Computed values

formula, space group, functional, rigidity modulus [GPa], modulus of elasticity in tension [GPa]
In1 S3 Ta1, "Pnma, orthorhombic", r2SCAN+rVV10, 21, 51
B2 Ni2 Ta1 W1, "P2_1/m, monoclinic", r²SCAN, 183, 460
Hf2ON2, P1, r²SCAN, 108, 280
Ge1 Mg1 N4 Ti1 Zn1, "I-4, tetragonal", r²SCAN, 75, 196
CaAl2Si2-type BaMg2As2, P-3m1, r²SCAN, 37, 88
Al12 Ca4 Mg13, "I-43m, cubic", r²SCAN, 31, 78
Cr3 O5, "C2/c, monoclinic", r2SCAN+U, 115, 293
LiTi6N8, Fm-3m, r²SCAN, 201, 483
B12 Ge3 Li2, "P4_2/mmc, tetragonal", r²SCAN, 110, 264
Ag3 Cd3 Ga11 Te20, "R3, rhombohedral", r2SCAN+rVV10, 18, 44
Pd4 W1, "I4/m, tetragonal", r²SCAN, 86, 229
Ca3La7Ce3N13, R3, r²SCAN, 52, 137